First-principles data

LaLiNa$_2$Br$_6$ (space group R3) | r2SCAN+rVV10 | electron effective mass m$_n$* (density of states) 45 m_0 | effective density of states at the conduction band edge at 300 K 7.5e+21 per cm³ | splitting between the lowest and second-lowest conduction bands 0.03 eV | hole mass 5.3 m_0 | density-of-states mass m$_d$* for holes 7.1 m_0 | valence band effective density of states N$_v$ at 300 K 4.8e+20 per cm³
Ir$_3$CoLa$_2$Si$_4$ (space group P$\bar{4}$m2) | DFT-r2SCAN | elastic constant C$_{11}$ 278 GPa | elastic constant C$_{12}$ 96.8 GPa | elastic constant C$_{13}$ 92.3 GPa | elastic constant C$_{33}$ 180 GPa | elastic constant C$_{44}$ 108 GPa | elastic constant C$_{66}$ 103 GPa